Calculated properties

compound  symmetry  system  theory  remark  direction-averaged residual resistivity per atomic percent in the dilute limit [μΩ cm per at.%]
ZrSi2  Cmcm  off-center N on Si's site, the 4c Si site whose nearest neighbor is Si at 2.60 Å  RPBE + defect scattering theory  not checked against measurements  57.8